Simulation summary

Calculations on Hf4Mn2Ir4NiPtAl4 in I-42m, no. 121 with DFT-LDA (remark: doubtful: it includes the strain energy of another functional's geometry) yield an excess enthalpy over a mechanical mixture of P-4m2 Hf2MnIr2NiAl2 and P-4m2 Hf2MnIr2PtAl2 of -0.239 meV atom⁻¹.
With DFT-LDA, we obtain for the (0001) facet of HgBi2 in P-3m1, no. 164 (thickness t = 10.7 Å) a WF of 4.31 eV.